Relaxed structures from a DFT study of AlCl3 adsorbed on Al-terminated RuAl(100) precovered with 2.5 acac per nm²

They can include metastable forms and reference structures, such as a clean host or a free molecule. Learned potentials proposed many of the starting structures, and made any amorphous part.

A slab (Al73C20Cl3H28O8Ru54), relaxed in rev-vdW-DF2 with the first 72 atoms held:
186
Lattice="12.6974 0 0 0 12.6974 0 0 0 30" pbc="T T F"
Al 0 0 6
Al 4.233 0 6
Al 8.465 0 6
Al 2.116 2.116 6
Al 6.349 2.116 6
Al 10.581 2.116 6
Al 0 4.233 6
Al 4.233 4.233 6
Al 8.465 4.233 6
Al 2.116 6.349 6
Al 6.349 6.349 6
Al 10.581 6.349 6
Al 0 8.465 6
Al 4.233 8.465 6
Al 8.465 8.465 6
Al 2.116 10.581 6
Al 6.349 10.581 6
Al 10.581 10.581 6
Ru 2.116 0 7.496
Ru 6.349 0 7.496
Ru 10.581 0 7.496
Ru 0 2.116 7.496
Ru 4.233 2.116 7.496
Ru 8.465 2.116 7.496
Ru 2.116 4.233 7.496
Ru 6.349 4.233 7.496
Ru 10.581 4.233 7.496
Ru 0 6.349 7.496
Ru 4.233 6.349 7.496
Ru 8.465 6.349 7.496
Ru 2.116 8.465 7.496
Ru 6.349 8.465 7.496
Ru 10.581 8.465 7.496
Ru 0 10.581 7.496
Ru 4.233 10.581 7.496
Ru 8.465 10.581 7.496
Al 0 0 8.993
Al 4.233 0 8.993
Al 8.465 0 8.993
Al 2.116 2.116 8.993
Al 6.349 2.116 8.993
Al 10.581 2.116 8.993
Al 0 4.233 8.993
Al 4.233 4.233 8.993
Al 8.465 4.233 8.993
Al 2.116 6.349 8.993
Al 6.349 6.349 8.993
Al 10.581 6.349 8.993
Al 0 8.465 8.993
Al 4.233 8.465 8.993
Al 8.465 8.465 8.993
Al 2.116 10.581 8.993
Al 6.349 10.581 8.993
Al 10.581 10.581 8.993
Ru 2.116 0 10.489
Ru 6.349 0 10.489
Ru 10.581 0 10.489
Ru 0 2.116 10.489
Ru 4.233 2.116 10.489
Ru 8.465 2.116 10.489
Ru 2.116 4.233 10.489
Ru 6.349 4.233 10.489
Ru 10.581 4.233 10.489
Ru 0 6.349 10.489
Ru 4.233 6.349 10.489
Ru 8.465 6.349 10.489
Ru 2.116 8.465 10.489
Ru 6.349 8.465 10.489
Ru 10.581 8.465 10.489
Ru 0 10.581 10.489
Ru 4.233 10.581 10.489
Ru 8.465 10.581 10.489
Al 4.229 12.691 11.946
Al 8.48 0.011 11.985
Al 12.685 0.013 11.983
Al 2.091 2.118 11.963
Al 6.361 2.084 11.953
Al 10.577 2.119 11.987
Al 0.003 4.208 11.984
Al 4.211 4.25 11.953
Al 8.489 4.245 11.975
Al 2.137 6.35 11.977
Al 10.573 6.348 11.964
Al 6.352 6.364 11.99
Al 4.244 8.448 11.967
Al -0.001 8.477 11.956
Al 8.455 8.477 11.976
Al 2.113 10.575 11.967
Al 6.351 10.559 11.98
Al 10.579 10.594 11.972
Ru 6.353 4.214 13.41
Ru 4.233 2.119 13.46
Ru 2.109 4.248 13.534
Ru 10.593 4.257 13.519
Ru 0.004 6.332 13.46
Ru 8.483 6.383 13.549
Ru 10.558 8.447 13.505
Ru 2.119 8.464 13.524
Ru 0.023 10.61 13.527
Ru 4.231 10.569 13.486
Ru 8.437 10.596 13.531
Ru 2.089 12.676 13.522
Ru 6.357 12.667 13.518
Ru 10.592 0.029 13.568
Ru 8.446 2.14 13.551
Ru 12.672 2.112 13.574
Ru 4.247 6.329 13.568
Ru 6.375 8.435 13.561
Al 2.118 2.116 14.739
Al 12.679 8.462 14.72
Al 10.581 10.578 14.73
Al 4.228 12.693 14.712
Al 6.309 2.097 14.827
Al 4.268 4.203 14.793
Al 4.249 8.453 14.759
Al 8.458 0.023 14.882
Al 10.545 2.173 14.88
Al 8.44 4.285 14.856
Al 10.634 6.343 14.905
Al 2.079 6.36 14.897
Al 8.473 8.504 14.946
Al 2.146 10.573 14.919
Al 6.316 10.555 14.941
Al 0.011 4.243 14.963
Al 6.395 6.242 14.969
Al 0.005 12.694 14.993
O 6.223 2.323 16.742
O 7.92 4.327 16.68
O 8.4 8.87 16.726
O 2.279 10.575 16.74
O 10.911 6.214 16.768
O 1.861 6.258 16.762
O 6.046 10.534 16.754
O 0.097 12.575 16.831
C 6.775 5.274 16.894
C 0.052 4.617 17.053
Cl 8.229 0.27 17.244
H 3.683 1.76 17.186
Cl 10.282 2.639 17.232
C 5.25 3.24 17.177
C 5.542 4.57 17.258
Al 7.95 2.63 17.415
C 1.224 5.425 17.505
C 11.548 5.394 17.513
H 0.065 3.695 17.665
H 4.766 5.208 17.697
H 8.176 6.685 17.7
C 4.075 2.575 17.819
H 2.284 8.189 17.936
C 8.513 9.312 17.923
C 1.743 10.242 17.862
H 3.266 3.29 18.015
C 7.216 6.241 17.987
C 6.361 10.603 17.997
C 12.621 12.003 17.97
H 6.485 7.058 18.106
H 10.612 9.61 18.098
C 0.641 10.884 18.439
H 10.595 12.568 18.366
H 10.084 7.975 18.491
H 4.418 11.384 18.462
C 9.818 9.035 18.61
C 2.394 9.088 18.568
C 7.508 10.037 18.577
H 3.475 9.27 18.666
H 5.772 12.495 18.749
H 4.393 2.125 18.776
C 5.446 11.444 18.845
C 1.69 5.333 18.929
C 11.079 5.299 18.935
C 11.576 12.598 18.866
H 11.793 0.967 19.03
H 9.98 5.325 18.97
H 2.759 5.581 19.007
H 7.335 5.728 18.958
H 1.497 4.338 19.355
H 11.441 4.388 19.426
H 0.347 10.52 19.423
Cl 7.688 2.793 19.55
H 11.449 6.168 19.514
H 1.144 6.059 19.562
H 1.963 8.895 19.559
H 7.681 10.276 19.627
H 9.806 9.316 19.671
H 11.512 12.084 19.833
H 5.481 11.171 19.907

A slab (Al73C20Cl3H28O8Ru54), relaxed in rev-vdW-DF2 with the first 72 atoms held:
186
Lattice="12.6974 0 0 0 12.6974 0 0 0 30" pbc="T T F"
Al 0 0 6
Al 4.233 0 6
Al 8.465 0 6
Al 2.116 2.116 6
Al 6.349 2.116 6
Al 10.581 2.116 6
Al 0 4.233 6
Al 4.233 4.233 6
Al 8.465 4.233 6
Al 2.116 6.349 6
Al 6.349 6.349 6
Al 10.581 6.349 6
Al 0 8.465 6
Al 4.233 8.465 6
Al 8.465 8.465 6
Al 2.116 10.581 6
Al 6.349 10.581 6
Al 10.581 10.581 6
Ru 2.116 0 7.496
Ru 6.349 0 7.496
Ru 10.581 0 7.496
Ru 0 2.116 7.496
Ru 4.233 2.116 7.496
Ru 8.465 2.116 7.496
Ru 2.116 4.233 7.496
Ru 6.349 4.233 7.496
Ru 10.581 4.233 7.496
Ru 0 6.349 7.496
Ru 4.233 6.349 7.496
Ru 8.465 6.349 7.496
Ru 2.116 8.465 7.496
Ru 6.349 8.465 7.496
Ru 10.581 8.465 7.496
Ru 0 10.581 7.496
Ru 4.233 10.581 7.496
Ru 8.465 10.581 7.496
Al 0 0 8.993
Al 4.233 0 8.993
Al 8.465 0 8.993
Al 2.116 2.116 8.993
Al 6.349 2.116 8.993
Al 10.581 2.116 8.993
Al 0 4.233 8.993
Al 4.233 4.233 8.993
Al 8.465 4.233 8.993
Al 2.116 6.349 8.993
Al 6.349 6.349 8.993
Al 10.581 6.349 8.993
Al 0 8.465 8.993
Al 4.233 8.465 8.993
Al 8.465 8.465 8.993
Al 2.116 10.581 8.993
Al 6.349 10.581 8.993
Al 10.581 10.581 8.993
Ru 2.116 0 10.489
Ru 6.349 0 10.489
Ru 10.581 0 10.489
Ru 0 2.116 10.489
Ru 4.233 2.116 10.489
Ru 8.465 2.116 10.489
Ru 2.116 4.233 10.489
Ru 6.349 4.233 10.489
Ru 10.581 4.233 10.489
Ru 0 6.349 10.489
Ru 4.233 6.349 10.489
Ru 8.465 6.349 10.489
Ru 2.116 8.465 10.489
Ru 6.349 8.465 10.489
Ru 10.581 8.465 10.489
Ru 0 10.581 10.489
Ru 4.233 10.581 10.489
Ru 8.465 10.581 10.489
Al 2.118 10.577 11.944
Al 4.24 0.003 11.965
Al 8.463 0.005 11.993
Al 12.681 0.005 11.957
Al 2.111 2.123 11.968
Al 6.343 2.09 11.968
Al 10.57 2.109 11.985
Al 0.005 4.234 11.96
Al 4.209 4.231 11.963
Al 8.474 4.23 11.961
Al 2.127 6.336 11.97
Al 6.347 6.366 11.975
Al 10.587 6.362 11.965
Al 4.248 8.455 11.973
Al 8.465 8.491 11.985
Al 12.695 8.457 11.961
Al 6.368 10.568 11.978
Al 10.57 10.591 11.978
Ru 6.342 4.216 13.413
Ru 2.126 0.015 13.484
Ru 6.332 0.008 13.526
Ru 4.205 2.1 13.545
Ru 12.695 2.124 13.523
Ru 2.128 4.199 13.544
Ru 10.56 4.257 13.492
Ru 8.482 6.378 13.488
Ru 12.679 6.367 13.51
Ru 2.108 8.456 13.512
Ru 10.592 8.473 13.528
Ru 4.233 10.587 13.505
Ru 12.68 10.556 13.479
Ru 10.557 0.005 13.565
Ru 8.44 2.135 13.565
Ru 4.272 6.328 13.563
Ru 6.387 8.424 13.581
Ru 8.507 10.589 13.567
Al 12.678 4.255 14.739
Al 2.114 6.326 14.748
Al 2.087 10.596 14.716
Al 6.368 10.579 14.748
Al 0.008 12.681 14.717
Al 4.277 4.202 14.829
Al 8.429 4.291 14.842
Al 4.241 8.467 14.768
Al 8.428 0.022 14.907
Al 6.301 2.13 14.872
Al 10.565 2.158 14.856
Al 10.56 6.362 14.915
Al 12.688 8.458 14.918
Al 4.226 12.691 14.908
Al 2.097 2.078 14.953
Al 6.431 6.258 14.961
Al 8.52 8.474 14.961
Al 10.628 10.584 14.952
O 7.948 4.374 16.663
O 10.509 6.334 16.729
O 0.261 8.225 16.719
O 11.041 10.44 16.744
O 4.003 12.631 16.72
O 1.858 2.02 16.782
O 6.283 2.374 16.802
C 6.791 5.334 16.839
O 8.639 8.619 16.777
Cl 10.349 2.651 17.217
C 5.567 4.618 17.239
Cl 8.179 0.274 17.26
C 5.374 3.282 17.349
Al 8.02 2.684 17.425
H 3.844 10.119 17.558
H 11.533 0.182 17.734
H 4.824 5.245 17.743
C 3.3 12.174 17.701
C 0.56 8.768 17.847
C 11.711 10.762 17.794
C 1.662 1.4 17.89
H 4.016 1.748 17.898
H 8.168 6.601 17.871
C 10.665 6.703 17.945
C 7.158 6.232 18.015
C 9.115 8.695 17.967
H 6.472 7.093 18.071
H 2.536 7.998 18.066
C 2.196 0.142 18.247
C 4.414 2.674 18.301
H 12.325 5.388 18.26
C 0.04 9.97 18.338
H 8.344 10.661 18.327
C 3.818 10.914 18.328
H 12.554 2.41 18.471
H 3.605 3.373 18.548
C 10.089 7.847 18.518
C 11.36 12.057 18.452
C 1.592 8.015 18.642
H 4.863 11.074 18.643
H 10.286 12.1 18.68
C 11.447 5.757 18.813
H 1.28 6.967 18.757
C 0.836 2.149 18.898
C 8.45 9.705 18.858
H 10.814 4.878 19.027
H 7.124 5.684 18.974
H 1.344 3.101 19.127
H 7.431 9.35 19.086
H 4.968 2.432 19.226
H 3.219 10.579 19.182
H 1.807 12.416 19.174
H 0.451 10.315 19.287
H 11.943 12.241 19.362
Cl 7.875 2.869 19.568
H 10.331 8.026 19.566
H 1.778 8.452 19.63
H 0.693 1.593 19.831
H 11.752 6.21 19.765
H 8.987 9.856 19.803

A slab (Al73C20Cl3H28O8Ru54), relaxed in rev-vdW-DF2 with the first 72 atoms held:
186
Lattice="12.6974 0 0 0 12.6974 0 0 0 30" pbc="T T F"
Al 0 0 6
Al 4.233 0 6
Al 8.465 0 6
Al 2.116 2.116 6
Al 6.349 2.116 6
Al 10.581 2.116 6
Al 0 4.233 6
Al 4.233 4.233 6
Al 8.465 4.233 6
Al 2.116 6.349 6
Al 6.349 6.349 6
Al 10.581 6.349 6
Al 0 8.465 6
Al 4.233 8.465 6
Al 8.465 8.465 6
Al 2.116 10.581 6
Al 6.349 10.581 6
Al 10.581 10.581 6
Ru 2.116 0 7.496
Ru 6.349 0 7.496
Ru 10.581 0 7.496
Ru 0 2.116 7.496
Ru 4.233 2.116 7.496
Ru 8.465 2.116 7.496
Ru 2.116 4.233 7.496
Ru 6.349 4.233 7.496
Ru 10.581 4.233 7.496
Ru 0 6.349 7.496
Ru 4.233 6.349 7.496
Ru 8.465 6.349 7.496
Ru 2.116 8.465 7.496
Ru 6.349 8.465 7.496
Ru 10.581 8.465 7.496
Ru 0 10.581 7.496
Ru 4.233 10.581 7.496
Ru 8.465 10.581 7.496
Al 0 0 8.993
Al 4.233 0 8.993
Al 8.465 0 8.993
Al 2.116 2.116 8.993
Al 6.349 2.116 8.993
Al 10.581 2.116 8.993
Al 0 4.233 8.993
Al 4.233 4.233 8.993
Al 8.465 4.233 8.993
Al 2.116 6.349 8.993
Al 6.349 6.349 8.993
Al 10.581 6.349 8.993
Al 0 8.465 8.993
Al 4.233 8.465 8.993
Al 8.465 8.465 8.993
Al 2.116 10.581 8.993
Al 6.349 10.581 8.993
Al 10.581 10.581 8.993
Ru 2.116 0 10.489
Ru 6.349 0 10.489
Ru 10.581 0 10.489
Ru 0 2.116 10.489
Ru 4.233 2.116 10.489
Ru 8.465 2.116 10.489
Ru 2.116 4.233 10.489
Ru 6.349 4.233 10.489
Ru 10.581 4.233 10.489
Ru 0 6.349 10.489
Ru 4.233 6.349 10.489
Ru 8.465 6.349 10.489
Ru 2.116 8.465 10.489
Ru 6.349 8.465 10.489
Ru 10.581 8.465 10.489
Ru 0 10.581 10.489
Ru 4.233 10.581 10.489
Ru 8.465 10.581 10.489
Al 6.341 10.582 11.95
Al 0.001 12.692 11.947
Al 4.229 0.005 11.973
Al 8.464 0.022 11.988
Al 2.131 2.11 11.955
Al 6.36 2.116 11.973
Al 10.557 2.121 11.993
Al 0 4.242 11.954
Al 4.228 4.237 11.971
Al 8.463 4.21 11.991
Al 2.11 6.343 11.982
Al 10.589 6.343 11.968
Al 6.344 6.351 11.953
Al 0.001 8.457 11.956
Al 4.235 8.469 11.979
Al 8.465 8.466 11.954
Al 2.125 10.579 11.969
Al 10.583 10.581 11.954
Ru 6.334 0.004 13.49
Ru 10.568 0.012 13.531
Ru 0.055 2.111 13.458
Ru 4.175 2.123 13.534
Ru 2.147 4.22 13.534
Ru 6.331 4.233 13.483
Ru 10.562 4.241 13.527
Ru 12.688 6.349 13.516
Ru 4.206 6.355 13.528
Ru 8.493 6.386 13.504
Ru 10.563 8.443 13.53
Ru 2.138 8.457 13.524
Ru 6.354 8.469 13.505
Ru 8.471 10.544 13.509
Ru 0.023 10.576 13.475
Ru 4.208 10.595 13.525
Ru 2.147 12.685 13.541
Ru 8.493 2.121 13.986
Al 0.02 4.234 14.717
Al 6.336 6.359 14.719
Al 0.004 8.467 14.737
Al 6.322 10.58 14.732
Al 10.617 10.574 14.74
Al 0.022 12.684 14.722
Al 6.204 2.121 14.756
Al 8.415 12.53 14.841
Al 10.816 2.137 14.858
Al 8.408 4.417 14.856
Al 2.104 6.34 14.924
Al 4.245 8.479 14.919
Al 8.451 8.456 14.936
Al 2.121 10.556 14.929
Al 4.231 0.004 14.958
Al 2.104 2.095 14.96
Al 4.231 4.261 14.955
Al 10.594 6.343 14.956
Al 8.622 2.151 16.438
O 2.059 6.327 16.735
O 8.6 8.321 16.742
O 4.307 8.569 16.723
O 2.003 10.451 16.733
O 4.324 0.027 16.781
O 1.977 2.046 16.771
O 4.306 4.293 16.779
O 10.574 6.114 16.779
Cl 10.776 2.119 17.276
Cl 8.008 4.096 17.394
Cl 7.916 0.409 17.588
H 9.464 10.669 17.829
C 9.185 8.561 17.868
C 4.073 0.151 18.035
C 2.097 1.773 18.023
C 4.051 4.406 18.033
C 2.131 6.08 17.991
C 10.462 6.399 18.025
C 4.215 8.793 17.983
C 2.145 10.257 17.994
H 0.251 7.058 18.302
H 6.27 8.374 18.396
H 7.89 10.181 18.444
H 5.313 2.729 18.492
H 0.834 3.422 18.543
C 9.967 7.615 18.537
C 8.959 9.917 18.463
H 5.504 11.311 18.496
C 3.039 0.913 18.603
H 11.799 4.814 18.593
C 3.04 5.201 18.6
C 3.204 9.553 18.593
H 0.115 10.191 18.642
H 0.796 11.827 18.556
H 5.165 7.045 18.764
C 5.281 8.14 18.822
C 1.022 10.789 18.844
C 1.091 2.429 18.933
C 1.17 6.844 18.862
H 0.165 1.831 18.952
C 4.968 3.657 18.965
C 10.915 5.335 18.984
C 5.031 12.173 18.983
H 10.114 4.583 19.068
H 1.622 7.812 19.126
H 5.861 4.271 19.166
H 5.828 0.185 19.259
H 9.348 10.005 19.485
H 10.188 7.821 19.585
H 2.986 0.856 19.691
H 2.962 5.139 19.687
H 3.227 9.576 19.683
H 0.934 6.308 19.791
H 4.481 3.43 19.923
H 5.245 8.448 19.875
H 1.243 10.743 19.919
H 4.527 11.851 19.904
H 1.463 2.52 19.963
H 11.119 5.739 19.984

A slab (Al73C20Cl3H28O8Ru54), relaxed in rev-vdW-DF2 with the first 72 atoms held:
186
Lattice="12.6974 0 0 0 12.6974 0 0 0 30" pbc="T T F"
Al 0 0 6
Al 4.233 0 6
Al 8.465 0 6
Al 2.116 2.116 6
Al 6.349 2.116 6
Al 10.581 2.116 6
Al 0 4.233 6
Al 4.233 4.233 6
Al 8.465 4.233 6
Al 2.116 6.349 6
Al 6.349 6.349 6
Al 10.581 6.349 6
Al 0 8.465 6
Al 4.233 8.465 6
Al 8.465 8.465 6
Al 2.116 10.581 6
Al 6.349 10.581 6
Al 10.581 10.581 6
Ru 2.116 0 7.496
Ru 6.349 0 7.496
Ru 10.581 0 7.496
Ru 0 2.116 7.496
Ru 4.233 2.116 7.496
Ru 8.465 2.116 7.496
Ru 2.116 4.233 7.496
Ru 6.349 4.233 7.496
Ru 10.581 4.233 7.496
Ru 0 6.349 7.496
Ru 4.233 6.349 7.496
Ru 8.465 6.349 7.496
Ru 2.116 8.465 7.496
Ru 6.349 8.465 7.496
Ru 10.581 8.465 7.496
Ru 0 10.581 7.496
Ru 4.233 10.581 7.496
Ru 8.465 10.581 7.496
Al 0 0 8.993
Al 4.233 0 8.993
Al 8.465 0 8.993
Al 2.116 2.116 8.993
Al 6.349 2.116 8.993
Al 10.581 2.116 8.993
Al 0 4.233 8.993
Al 4.233 4.233 8.993
Al 8.465 4.233 8.993
Al 2.116 6.349 8.993
Al 6.349 6.349 8.993
Al 10.581 6.349 8.993
Al 0 8.465 8.993
Al 4.233 8.465 8.993
Al 8.465 8.465 8.993
Al 2.116 10.581 8.993
Al 6.349 10.581 8.993
Al 10.581 10.581 8.993
Ru 2.116 0 10.489
Ru 6.349 0 10.489
Ru 10.581 0 10.489
Ru 0 2.116 10.489
Ru 4.233 2.116 10.489
Ru 8.465 2.116 10.489
Ru 2.116 4.233 10.489
Ru 6.349 4.233 10.489
Ru 10.581 4.233 10.489
Ru 0 6.349 10.489
Ru 4.233 6.349 10.489
Ru 8.465 6.349 10.489
Ru 2.116 8.465 10.489
Ru 6.349 8.465 10.489
Ru 10.581 8.465 10.489
Ru 0 10.581 10.489
Ru 4.233 10.581 10.489
Ru 8.465 10.581 10.489
Al 2.121 10.571 11.943
Al 4.237 0.008 11.963
Al 8.464 0.011 11.98
Al 12.687 0.01 11.953
Al 2.111 2.137 11.987
Al 6.343 2.091 11.964
Al 10.574 2.117 11.976
Al 0.019 4.238 11.975
Al 4.198 4.236 11.978
Al 8.476 4.233 11.96
Al 2.13 6.329 12.004
Al 6.335 6.368 11.987
Al 10.598 6.351 11.964
Al 4.248 8.444 11.979
Al 0.005 8.451 11.961
Al 8.456 8.484 11.973
Al 6.358 10.563 11.964
Al 10.57 10.591 11.951
Ru 6.344 4.212 13.405
Ru 2.125 0.005 13.493
Ru 6.343 0.006 13.512
Ru 10.553 0.03 13.541
Ru -0.001 2.118 13.531
Ru 4.208 2.099 13.544
Ru 10.566 4.255 13.485
Ru 0.013 6.37 13.54
Ru 8.483 6.382 13.493
Ru 2.112 8.441 13.527
Ru 10.579 8.45 13.493
Ru -0.001 10.564 13.465
Ru 4.239 10.588 13.48
Ru 8.466 10.59 13.524
Ru 8.447 2.133 13.564
Ru 2.131 4.229 13.611
Ru 4.241 6.328 13.597
Ru 6.395 8.421 13.594
Al 2.116 10.579 14.72
Al 6.35 10.582 14.748
Al 10.589 10.581 14.722
Al 12.689 12.671 14.726
Al 4.287 4.195 14.846
Al 12.675 4.25 14.754
Al 8.436 4.291 14.832
Al 4.245 8.478 14.767
Al 8.43 0.017 14.903
Al 6.312 2.119 14.862
Al 10.569 2.175 14.864
Al 10.582 6.346 14.903
Al 12.674 8.474 14.881
Al 4.24 12.689 14.893
Al 2.101 2.067 14.961
Al 6.418 6.245 14.955
Al 2.102 6.372 15.014
Al 8.534 8.483 14.971
O 7.977 4.361 16.653
O 10.522 6.377 16.715
O 12.601 8.628 16.685
O 4.287 12.47 16.703
O 1.934 1.684 16.762
O 6.324 2.34 16.787
C 6.816 5.308 16.827
O 8.734 8.706 16.786
O 2.066 6.553 16.874
Cl 10.374 2.664 17.223
C 5.603 4.583 17.223
Cl 8.278 0.247 17.263
C 5.397 3.248 17.31
Al 8.053 2.67 17.42
H 4.843 5.202 17.7
H 0.022 11.108 17.676
C 3.667 12.04 17.746
C 1.705 0.971 17.808
H 4.014 1.71 17.766
H 8.189 6.628 17.785
C 0.479 9.035 17.761
H 4.516 10.086 17.822
C 10.735 6.732 17.925
C 7.191 6.241 17.972
H 6.494 7.095 18.024
C 2.199 7.186 17.989
C 9.164 8.71 17.998
H 12.532 5.6 18.123
H 12.294 1.108 18.152
C 4.387 2.629 18.203
C 2.456 12.551 18.233
H 3.55 3.312 18.404
C 1.553 8.379 18.369
C 12.58 10.265 18.378
C 10.12 7.836 18.539
H 11.495 10.124 18.495
H 8.732 10.744 18.523
C 4.386 10.955 18.494
C 0.538 1.399 18.65
H 0.515 2.496 18.726
C 11.639 5.837 18.724
H 4.184 6.83 18.724
H 5.397 11.314 18.749
H 11.114 4.887 18.914
H 7.197 5.72 18.946
H 7.432 9.601 18.861
C 8.526 9.729 18.899
H 3.05 5.485 18.983
C 3.143 6.579 18.994
H 4.885 2.38 19.158
H 2.107 12.095 19.159
H 1.863 8.783 19.334
H 0.33 10.523 19.346
H 3.864 10.637 19.404
Cl 7.858 2.858 19.557
H 10.357 7.987 19.592
H 0.552 0.954 19.652
H 11.936 6.283 19.681
H 8.866 9.648 19.938
H 2.962 6.95 20.01

A slab (Al73C20Cl3H28O8Ru54), relaxed in rev-vdW-DF2 with the first 72 atoms held:
186
Lattice="12.6974 0 0 0 12.6974 0 0 0 30" pbc="T T F"
Al 0 0 6
Al 4.233 0 6
Al 8.465 0 6
Al 2.116 2.116 6
Al 6.349 2.116 6
Al 10.581 2.116 6
Al 0 4.233 6
Al 4.233 4.233 6
Al 8.465 4.233 6
Al 2.116 6.349 6
Al 6.349 6.349 6
Al 10.581 6.349 6
Al 0 8.465 6
Al 4.233 8.465 6
Al 8.465 8.465 6
Al 2.116 10.581 6
Al 6.349 10.581 6
Al 10.581 10.581 6
Ru 2.116 0 7.496
Ru 6.349 0 7.496
Ru 10.581 0 7.496
Ru 0 2.116 7.496
Ru 4.233 2.116 7.496
Ru 8.465 2.116 7.496
Ru 2.116 4.233 7.496
Ru 6.349 4.233 7.496
Ru 10.581 4.233 7.496
Ru 0 6.349 7.496
Ru 4.233 6.349 7.496
Ru 8.465 6.349 7.496
Ru 2.116 8.465 7.496
Ru 6.349 8.465 7.496
Ru 10.581 8.465 7.496
Ru 0 10.581 7.496
Ru 4.233 10.581 7.496
Ru 8.465 10.581 7.496
Al 0 0 8.993
Al 4.233 0 8.993
Al 8.465 0 8.993
Al 2.116 2.116 8.993
Al 6.349 2.116 8.993
Al 10.581 2.116 8.993
Al 0 4.233 8.993
Al 4.233 4.233 8.993
Al 8.465 4.233 8.993
Al 2.116 6.349 8.993
Al 6.349 6.349 8.993
Al 10.581 6.349 8.993
Al 0 8.465 8.993
Al 4.233 8.465 8.993
Al 8.465 8.465 8.993
Al 2.116 10.581 8.993
Al 6.349 10.581 8.993
Al 10.581 10.581 8.993
Ru 2.116 0 10.489
Ru 6.349 0 10.489
Ru 10.581 0 10.489
Ru 0 2.116 10.489
Ru 4.233 2.116 10.489
Ru 8.465 2.116 10.489
Ru 2.116 4.233 10.489
Ru 6.349 4.233 10.489
Ru 10.581 4.233 10.489
Ru 0 6.349 10.489
Ru 4.233 6.349 10.489
Ru 8.465 6.349 10.489
Ru 2.116 8.465 10.489
Ru 6.349 8.465 10.489
Ru 10.581 8.465 10.489
Ru 0 10.581 10.489
Ru 4.233 10.581 10.489
Ru 8.465 10.581 10.489
Al 8.472 0.006 11.977
Al 12.695 0.006 11.981
Al 2.11 2.084 11.953
Al 6.36 2.12 11.958
Al 10.586 2.117 11.971
Al 4.254 4.249 11.954
Al 8.468 4.23 11.991
Al 12.666 4.225 11.966
Al 6.346 6.342 11.975
Al 10.568 6.345 11.96
Al 2.131 6.371 11.974
Al 0.011 8.481 11.962
Al 4.223 8.465 11.965
Al 8.459 8.464 11.958
Al 2.109 10.573 11.991
Al 6.346 10.575 11.966
Al 10.586 10.589 11.969
Al 4.235 12.687 11.958
Ru 2.105 4.21 13.406
Ru 2.097 0 13.535
Ru 0.038 2.13 13.53
Ru 4.22 2.142 13.46
Ru 8.468 2.117 13.534
Ru 6.345 4.251 13.543
Ru 0.018 6.335 13.469
Ru 4.226 6.332 13.532
Ru 8.443 6.33 13.543
Ru 6.341 8.433 13.514
Ru 10.581 8.493 13.49
Ru 4.211 10.578 13.539
Ru 8.482 10.602 13.537
Ru 12.693 10.611 13.549
Ru 6.382 12.692 13.531
Ru 10.586 12.68 13.528
Ru 10.587 4.239 13.555
Ru 2.111 8.455 13.564
Al 4.235 0.035 14.717
Al 6.329 2.13 14.741
Al 10.607 2.105 14.747
Al 10.6 6.377 14.737
Al 8.465 8.462 14.741
Al 4.175 4.237 14.843
Al 4.224 8.44 14.774
Al 12.688 8.457 14.754
Al 6.352 10.555 14.756
Al 12.687 0.029 14.934
Al 2.139 2.127 14.918
Al 0.041 4.247 14.947
Al 8.459 4.216 14.943
Al 2.103 6.269 14.944
Al 2.086 10.589 14.939
Al 10.595 10.593 14.938
Al 8.509 0.017 14.956
Al 6.325 6.324 14.959
O 0.538 4.512 16.641
O 2.472 2.297 16.693
O 8.529 0.064 16.787
O 12.695 0.196 16.781
O 8.344 4.314 16.766
C 1.679 5.356 16.832
O 6.26 6.351 16.794
O 10.485 10.592 16.757
O 1.96 10.852 16.781
H 5.031 2.068 17.234
C 3.255 3.292 17.156
C 2.922 4.638 17.183
H 0.499 7.052 17.509
H 4.497 11.525 17.506
H 3.689 5.276 17.637
H 10.844 4.605 17.764
C 8.73 4.947 17.819
H 10.175 8.135 17.765
C 9.826 10.231 17.799
C 2.402 11.481 17.79
C 0.54 0.533 17.873
H 0.258 2.632 17.911
C 4.496 2.805 17.863
C 1.337 6.427 17.865
C 6.85 6.632 17.904
C 8.236 12.184 17.899
H 5.186 3.619 18.126
H 2.188 7.096 18.066
H 6.245 8.659 18.129
H 6.34 0.408 18.228
H 3.907 10.067 18.326
C 8.746 10.953 18.336
C 3.782 11.159 18.271
C 8.023 6.024 18.38
C 9.995 4.462 18.46
C 10.3 8.979 18.47
C 1.631 12.484 18.482
H 11.626 1.679 18.634
C 0.023 1.756 18.551
H 9.921 3.377 18.637
C 6.196 7.719 18.71
H 11.377 9.06 18.685
C 7.282 0.247 18.776
H 4.203 2.277 18.788
H 1.021 5.968 18.822
H 5.129 7.484 18.851
H 7.7 1.247 18.975
H 2.236 0.413 19.148
H 4.018 11.616 19.24
H 8.41 6.409 19.324
H 8.362 10.589 19.289
H 10.222 4.973 19.404
H 9.759 8.762 19.399
H 0.455 1.908 19.548
H 6.667 7.875 19.688
H 7.076 12.44 19.727
Cl 1.188 9.323 19.859
Al 0.862 11.405 20.218
Cl 11.485 11.865 20.416
Cl 2.094 12.186 21.777
